{"formula": "AlBLi2O4", "sg": "P2_1/c", "case": "absolute temperature 300 K", "xc": "DFT (r2SCAN)", "frequency below which heat is carried (50%) [cm-1]": 72, "frequency below which heat is carried (90%) [cm-1]": 168}
{"formula": "Ca5In2Sb6", "sg": "Pbam", "case": "absolute temperature 300 K", "xc": "r2SCAN+rVV10", "frequency below which heat is carried (50%) [cm-1]": 35, "frequency below which heat is carried (90%) [cm-1]": 90}
{"formula": "GaInO4Zn", "sg": "Cmcm", "case": "absolute temperature 300 K", "xc": "DFT (r2SCAN)", "frequency below which heat is carried (50%) [cm-1]": 74, "frequency below which heat is carried (90%) [cm-1]": 189}
{"formula": "Mg2N3Ta", "sg": "C2/c", "case": "absolute temperature 300 K", "xc": "DFT (r2SCAN)", "frequency below which heat is carried (50%) [cm-1]": 62, "frequency below which heat is carried (90%) [cm-1]": 175}
{"formula": "AlIrRuTi", "sg": "F-43m", "case": "absolute temperature 300 K", "xc": "DFT (r2SCAN)", "frequency below which heat is carried (50%) [cm-1]": 92, "frequency below which heat is carried (90%) [cm-1]": 207}
{"formula": "LuRb2S4Sc", "sg": "P-3m1", "case": "absolute temperature 300 K", "xc": "r2SCAN+rVV10", "frequency below which heat is carried (50%) [cm-1]": 61, "frequency below which heat is carried (90%) [cm-1]": 163}
{"formula": "Heusler Co2MnGa", "sg": "Fm-3m", "case": "at 600 K", "xc": "DFT (r2SCAN)", "frequency below which heat is carried (50%) [cm-1]": 159, "frequency below which heat is carried (90%) [cm-1]": 233}
{"formula": "NZP-type BaO24P6Ti4", "case": "absolute temperature 300 K", "xc": "DFT (r2SCAN)", "frequency below which heat is carried (50%) [cm-1]": 87, "frequency below which heat is carried (90%) [cm-1]": 304}